DFT results

gas-phase dissociation MoCl2(NCMe) → MoCl2 + MeCN, NCMe: acetonitrile by PBE0-D3(BJ)//ωB97X-D3(BJ) (remark: not checked against measurements) -> D_0 1.80 eV
reaction NI₃(g) → NI₂(g) + I(g) by PBE0-D3(BJ)//ωB97X-D3(BJ) (remark: not checked against measurements) -> D_0 0.88 eV
the gas-phase dissociation RuH2Cl2 → RuHCl2 + H by CCSD(T)//ωB97X-D3(BJ) (remark: not checked against measurements) -> D_0 2.46 eV
the gas-phase dissociation FeF(CO)2 → FeF(CO) + CO by B2GP-PLYP-D3(BJ)//ωB97X-D3(BJ) (remark: not checked against measurements; a ground state's spin is unsure; spin-contaminated) -> D_0 0.34 eV
gas-phase dissociation Hnacnac → CH3NHC(CH2)CHC(CH3)NCH3 + H, parent molecule: N,N'-dimethyl-2,4-pentanediimine (enamine) by PBE0-D3(BJ)//ωB97X-D3(BJ) (remark: not checked against measurements) -> D_0 3.58 eV
gas-phase reaction (ZnCl₂)2 → 2 ZnCl₂ by B2GP-PLYP-D3(BJ)//ωB97X-D3(BJ) (remark: not checked against measurements) -> D_0 0.94 eV
gas-phase dissociation AsH(NMe2) → As(NMe2) + H by ωB97M-V//ωB97X-D3(BJ) (remark: not checked against measurements; a ground state's spin is unsure) -> D_0 2.93 eV
the gas-phase dissociation SbH2 → SbH + H by ωB97M-V//ωB97X-D3(BJ) (remark: not checked against measurements) -> D_0 2.63 eV
reaction CoOI₂(g) → CoI₂(g) + O(g) by PBE0-D3(BJ)//ωB97X-D3(BJ) (remark: not checked against measurements; a ground state's spin is unsure; an electronic state is unsure) -> D_0 1.87 eV
the gas-phase dissociation HfCl3Br → HfCl2Br + Cl by ωB97M-V//ωB97X-D3(BJ) (remark: not checked against measurements) -> D_0 5.22 eV
gas-phase dissociation SiF4(PMe3) → SiF3(PMe3) + F by B2GP-PLYP-D3(BJ)//ωB97X-D3(BJ) (remark: not checked against measurements) -> D_0 6.52 eV
gas-phase dissociation HfEt(NMe2) → HfEt + NMe2 by CCSD(T)//ωB97X-D3(BJ) (remark: not checked against measurements; the spin-orbit correction may lower a closed shell slightly too much) -> D_0 4.13 eV